Simulation summary

1. Ba$_3$LaSe$_4$ (Cmmm): r2SCAN+rVV10 (remark: metallic, and in good metals electrons carry most of the heat) bulk over shear modulus 1.78, longitudinal sound speed 3.97 km/s, transverse sound speed 2.25 km/s, mean sound speed 2.50 km/s, Debye temperature 231 K, minimum lattice thermal conductivity 0.45 W/(m K)